Calculated properties

When Fe4O9Rh2 (No. 165) is calculated with DFT-r2SCAN, the mass density is 6.23 g cm⁻³, the decomposition energy ΔE_d (compound minus competing phases) is 15 meV/atom and the atomization energy per atom is 5.08 eV atom⁻¹.